DFT results

Q: What does DFT (LDA) give for Mo2CrWZr2 (space group C2/m) (remark: doubtful: it includes the strain energy of another functional's geometry)?
A: The formation enthalpy is -0.07 eV atom⁻¹.

Task: estimate the DFT (LDA) result for Hf3C2N (space group P-3m1) (remark: doubtful: it includes the strain energy of another functional's geometry).
Answer: formation enthalpy -1.46 eV atom⁻¹

Task: estimate the hybrid DFT (HSE06) result for Bi2Sb2AsP3 (space group Cm) (remark: doubtful: it includes the strain energy of another functional's geometry).
Answer: formation enthalpy 0.09 eV atom⁻¹

Task: estimate the DFT (PBEsol) result for CuAgSr2O4 (space group P4/mmm).
Answer: formation enthalpy -1.71 eV atom⁻¹